We ran GGA-PBEsol on Nb2CaS6 (space group C2/m, No. 12) and found that its transverse wave speed c_T in a polycrystalline solid is 2.232 km s⁻¹ and its elastic Debye temperature θ_D is 259.6 K.
We ran HSE on Gd2Ag2In (space group P4/mbm) and found that its transverse wave speed c_T in a polycrystalline solid is 1.833 km s⁻¹ and its elastic Debye temperature θ_D is 209.1 K.
When Mn5Ir (space group Cmmm) is calculated with GGA-PBEsol, the transverse wave speed c_T in a polycrystalline solid is 3.521 km s⁻¹ and the elastic Debye temperature θ_D is 513.8 K.
We ran PET-OMat-S (machine-learned potential) on ordered Cd0.25Hg0.25Zn0.5S (space group Ama2, No. 40) and found that its transverse wave speed c_T in a polycrystalline solid is 2.152 km s⁻¹ and its elastic Debye temperature θ_D is 251.6 K.
When CoW2Ta2 (space group I4/mmm, No. 139) is calculated with HSE (remark: not the ground state), the transverse wave speed c_T in a polycrystalline solid is 2.680 km s⁻¹ and the elastic Debye temperature θ_D is 354.2 K.
We ran GGA-PBEsol on MnCsFrF5 (space group Pmmm, No. 47) and found that its transverse wave speed c_T in a polycrystalline solid is 1.578 km s⁻¹ and its elastic Debye temperature θ_D is 187.5 K.
When Sc2FeCo3 (space group R-3m) is calculated with LDA (remark: doubtful), the transverse wave speed c_T in a polycrystalline solid is 3.216 km s⁻¹ and the elastic Debye temperature θ_D is 462.3 K.
When TaRbCl6 (space group C2/m, No. 12) is calculated with GGA-PBEsol (remark: doubtful: it relaxed to a cell whose proportions differ from the given one's by over 8%), the transverse wave speed c_T in a polycrystalline solid is 1.135 km s⁻¹ and the elastic Debye temperature θ_D is 124.1 K.
When Zr2TiCo3Cu6 (space group Cmcm) is calculated with SevenNet-l3i5 (machine-learned potential), the transverse wave speed c_T in a polycrystalline solid is 1.874 km s⁻¹ and the elastic Debye temperature θ_D is 266.5 K.
When Cd4Fe5Mn (space group P4/mmm, No. 123) is calculated with GGA-PBEsol (remark: doubtful), the transverse wave speed c_T in a polycrystalline solid is 2.648 km s⁻¹ and the elastic Debye temperature θ_D is 364.3 K.
When ZnPt4Mn (space group P4/mmm, No. 123) is calculated with HSE (remark: not the ground state), the transverse wave speed c_T in a polycrystalline solid is 2.155 km s⁻¹ and the elastic Debye temperature θ_D is 292.7 K.
We ran GGA-PBEsol on ordered MgS0.2Te0.8 (space group Imm2, No. 44) and found that its transverse wave speed c_T in a polycrystalline solid is 1.886 km s⁻¹ and its elastic Debye temperature θ_D is 201.4 K.
We ran PET-OMat-S (machine-learned potential) on PtSnS4 (space group P-4m2, No. 115) and found that its transverse wave speed c_T in a polycrystalline solid is 2.277 km s⁻¹ and its elastic Debye temperature θ_D is 265.2 K.
We ran PET-OMAD-S+D3(BJ) (machine-learned potential) on ZnBe3Te3S (space group Imm2, No. 44) (ordered Cm structure with 42% unlike-atom pairs) and found that its transverse wave speed c_T in a polycrystalline solid is 2.687 km s⁻¹ and its elastic Debye temperature θ_D is 324.5 K.
When TiSiO4 (space group Cmmm, No. 65) is calculated with GGA-PBEsol, the transverse wave speed c_T in a polycrystalline solid is 5.935 km s⁻¹ and the elastic Debye temperature θ_D is 939.7 K.
When SrCrF6 (space group R-3m) is calculated with GGA-PBEsol, the transverse wave speed c_T in a polycrystalline solid is 2.198 km s⁻¹ and the elastic Debye temperature θ_D is 318.1 K.
We ran r²SCAN on Zn2BaSi (space group P6_3/mmc, No. 194) and found that its transverse wave speed c_T in a polycrystalline solid is 2.000 km s⁻¹ and its elastic Debye temperature θ_D is 232.4 K.
When Sn2PtCo2Pd (space group P3m1, No. 156) is calculated with GGA-PBEsol, the transverse wave speed c_T in a polycrystalline solid is 1.641 km s⁻¹ and the elastic Debye temperature θ_D is 223.8 K.
When Fe2WCSn (space group P4/mmm) (on the lattice of Fe2CrCSn) is calculated with GGA-PBEsol, the transverse wave speed c_T in a polycrystalline solid is 3.367 km s⁻¹ and the elastic Debye temperature θ_D is 498.7 K.
We ran r²SCAN on KRb3I4 (space group Cmmm) and found that its transverse wave speed c_T in a polycrystalline solid is 1.303 km s⁻¹ and its elastic Debye temperature θ_D is 118.0 K.
We ran GGA-PBEsol on ordered Cd0.25Zn0.75S0.5Se0.5 (space group Cmm2, No. 35) (keeping the PbZn3S2Se2 lattice) and found that its transverse wave speed c_T in a polycrystalline solid is 2.188 km s⁻¹ and its elastic Debye temperature θ_D is 254.8 K.
We ran PET-OMat-S (machine-learned potential) on ordered K0.5Na0.5CuS (space group Pnnm, No. 58) and found that its transverse wave speed c_T in a polycrystalline solid is 2.697 km s⁻¹ and its elastic Debye temperature θ_D is 327.6 K.
When HfFe4Zn2Ge (space group P4/mmm) is calculated with GGA-PBEsol (remark: doubtful: it relaxed to a cell whose proportions differ from the given one's by over 8%), the transverse wave speed c_T in a polycrystalline solid is 2.840 km s⁻¹ and the elastic Debye temperature θ_D is 408.5 K.
When GdPdSn (space group P-62m) (on the lattice of GdPdAl) is calculated with GGA-PBEsol, the transverse wave speed c_T in a polycrystalline solid is 2.417 km s⁻¹ and the elastic Debye temperature θ_D is 298.4 K.
When BiLaRb2Se4 (space group P2/m, No. 10) (under 1 GPa) is calculated with r²SCAN, the transverse wave speed c_T in a polycrystalline solid is 1.999 km s⁻¹ and the elastic Debye temperature θ_D is 207.7 K.
When CuCo9WTi (space group R3m, No. 160) is calculated with r²SCAN (remark: doubtful), the transverse wave speed c_T in a polycrystalline solid is 2.827 km s⁻¹ and the elastic Debye temperature θ_D is 420.4 K.
When Cd3Hg2Te5 (space group Imm2) is calculated with r²SCAN, the transverse wave speed c_T in a polycrystalline solid is 1.472 km s⁻¹ and the elastic Debye temperature θ_D is 149.9 K.
We ran GGA-PBEsol on Pd4FeV (space group Cmmm, No. 65) (remark: doubtful) and found that its transverse wave speed c_T in a polycrystalline solid is 2.806 km s⁻¹ and its elastic Debye temperature θ_D is 390.0 K.
We ran r²SCAN on GaCr3C2 (space group P6_3/mmc, No. 194) and found that its transverse wave speed c_T in a polycrystalline solid is 4.183 km s⁻¹ and its elastic Debye temperature θ_D is 625.5 K.
We ran r²SCAN on CsRb3P2Br10 (space group Pmm2) and found that its transverse wave speed c_T in a polycrystalline solid is 1.360 km s⁻¹ and its elastic Debye temperature θ_D is 135.3 K.
We ran GGA-PBEsol on BiAgCa2Te4 (space group P2/m, No. 10) and found that its transverse wave speed c_T in a polycrystalline solid is 1.833 km s⁻¹ and its elastic Debye temperature θ_D is 196.1 K.
When Ir4FeLa2Si3 (space group P-4m2, No. 115) is calculated with r²SCAN (remark: not the ground state), the transverse wave speed c_T in a polycrystalline solid is 2.502 km s⁻¹ and the elastic Debye temperature θ_D is 320.6 K.